DFT results

* unsupported (100) nanosheet comprising 12 cationic layers of t-Hf₀.₅Zr₀.₅O₂ (P42/nmc), indexed on a 3.6 × 3.6 × 5.2 Å cell, Hf and Zr in alternate planes, bare: one-shot HSE06 on r2SCAN+rVV10 orbitals and geometries (remark: not checked against measurements; the k-mesh can miss a band edge) mean ionization potential (IP) of the top and bottom surfaces 6.65 eV, electron affinity referenced to the mean vacuum level of the two surfaces 1.48 eV, calculated band gap E_g (counting any surface states) 5.2 eV